Calculated properties

We ran r2SCAN on InNiZrLi (space group P4<sub>2</sub>22) and found that its formation energy is -0.2 eV/atom.